Simulation summary

Within r²SCAN, Co$_{2}$Yb$_{3}$H$_{12}$ (space group P-3m1) is found to have a magnetization of 0.002 T and a spin polarization at E$_{F}$ of -84 %.

Within r2SCAN+U+rVV10, CoCuBr$_{4}$ (space group I-4) is found to have a copper site moment of -0.49 μ_B, a cobalt site moment of 2.58 μ_B and a bromine site moment of -0.04 μ_B.

Fe$_{3}$Mo$_{3}$C (space group Fd-3m) was studied in r²SCAN, where its unscreened plasma frequency equals 2.72 eV, its v$_{F}$,rms equals 2.09 ×10⁵ m/s, its ρλ equals 15.2 ×10⁻¹⁶ Ω m² and its transport spin polarization equals 1 %.

Within r2SCAN+U, spinel Ga$_{2}$MnO$_{4}$ is found to have a stiffness matrix element C$_{11}$ of 244 GPa, a stiffness matrix element C$_{12}$ of 156 GPa and a stiffness matrix element C$_{44}$ of 94.8 GPa.